Simulation summary

[r²SCAN] AgCoAl in I4mm, (100) surface, 8.7 Å film: electronic density of states near the Fermi level (within about 0.2 eV) = 0.716 states/eV per atom
[GGA-PBEsol] Ni2MnGa in I4/mmm, (100) surface, 7.5 Å film: electronic density of states near the Fermi level (within about 0.2 eV) = 0.742 states/eV per atom, electron spin polarization in an energy window around E_F = -8.32 %, maximum local spin moment = 3.649 μ_B
[r²SCAN] NiPtSi2 in #31: electronic density of states near the Fermi level (within about 0.2 eV) = 0.254 states/eV per atom
[r²SCAN] AlCuCo2 in #15: electronic density of states near the Fermi level (within about 0.2 eV) = 0.537 states/eV per atom, electron spin polarization in an energy window around E_F = -43.38 %, maximum local spin moment = 1.657 μ_B
[GGA-PBEsol] BiMn2As in #187: electronic density of states near the Fermi level (within about 0.2 eV) = 0.537 states/eV per atom, average Fermi velocity = 4.094 10⁵ m/s, electron spin polarization in an energy window around E_F = 7.42 %, maximum local spin moment = 2.898 μ_B
[r²SCAN] FeN, film with its surfaces parallel to the (110) planes, roughly 9 Å in thickness, outermost Fe sites occupied by Ni: electronic density of states near the Fermi level (within about 0.2 eV) = 0.647 states/eV per atom
[revPBE] Pd in Fm-3m, (111) surface, 18.2 Å film: electronic density of states near the Fermi level (within about 0.2 eV) = 2.264 states/eV per atom
[GGA-PBEsol] ZrTiSi2 in Pmn21, (110) surface, 9.7 Å film: electronic density of states near the Fermi level (within about 0.2 eV) = 0.557 states/eV per atom
[GGA-PBEsol] NiCoFe in #156, (11-20) surface, 4.9 Å thin film: electronic density of states near the Fermi level (within about 0.2 eV) = 1.240 states/eV per atom, electron spin polarization in an energy window around E_F = -67.51 %, maximum local spin moment = 2.880 μ_B
[r²SCAN] CoFe, (110) film, about 10 Å thick, with Al for the outermost Fe: electronic density of states near the Fermi level (within about 0.2 eV) = 0.251 states/eV per atom, electron spin polarization in an energy window around E_F = 21.38 %, maximum local spin moment = 3.022 μ_B
[revPBE+D3(BJ)] Si2CGe in R3m, (11-20) surface, 8.3 Å film: electronic density of states near the Fermi level (within about 0.2 eV) = 0.286 states/eV per atom
[LDA] BN, (110) film, about 9 Å thick, with In for the outermost B: electronic density of states near the Fermi level (within about 0.2 eV) = 0.234 states/eV per atom
[LDA] Ni2AsI in P-6m2, (11-20) surface, 5.6 Å film: electronic density of states near the Fermi level (within about 0.2 eV) = 0.617 states/eV per atom
[GGA-PBEsol] TiHf2C3 in #139: electronic density of states near the Fermi level (within about 0.2 eV) = 0.139 states/eV per atom, Hill-averaged shear modulus G_H = 185.0 GPa, Young's modulus E in the Hill approximation = 445.0 GPa, C11 = 493.5 GPa, C12 = 146.8 GPa, C13 = 105.6 GPa
[GGA-PBE] PtCuAl4 in Cmme, (110) surface, 4.5 Å film: electronic density of states near the Fermi level (within about 0.2 eV) = 0.375 states/eV per atom
[GGA-PBEsol] VTaH in #8, (010) surface, 6.4 Å thin film: electronic density of states near the Fermi level (within about 0.2 eV) = 0.945 states/eV per atom
[r²SCAN] Mo3W2 in #12, (100) surface, 10.5 Å thin film: electronic density of states near the Fermi level (within about 0.2 eV) = 0.728 states/eV per atom
[GGA-PBEsol] TaMoC2 in P-6m2, (11-20) surface, 5.9 Å film: electronic density of states near the Fermi level (within about 0.2 eV) = 0.682 states/eV per atom
[vdW-DF2] IrTiO4 in #119, (100) surface, 5.8 Å thin film: electronic density of states near the Fermi level (within about 0.2 eV) = 0.568 states/eV per atom
[GGA-PBEsol] LaSr in #187, (11-20) surface, 7.7 Å thin film: electronic density of states near the Fermi level (within about 0.2 eV) = 1.875 states/eV per atom
[GGA-PBE] Ti3Pd5 in P4/mmm, (110) surface, 9.3 Å film: electronic density of states near the Fermi level (within about 0.2 eV) = 0.865 states/eV per atom
[GGA-PBEsol] brezinaite (Cr3S4), (001) surface, 16.2 Å thin film: electronic density of states near the Fermi level (within about 0.2 eV) = 0.448 states/eV per atom, electron spin polarization in an energy window around E_F = 16.42 %, maximum local spin moment = 3.093 μ_B
[r²SCAN] AlIn6 in #12 (remark: doubtful: it relaxed to a cell whose proportions differ from the given one's by over 8%): electronic density of states near the Fermi level (within about 0.2 eV) = 0.400 states/eV per atom
[GGA-PBEsol] SrAgNiAs2 in I-4m2, (100) surface, 6.4 Å film: electronic density of states near the Fermi level (within about 0.2 eV) = 0.496 states/eV per atom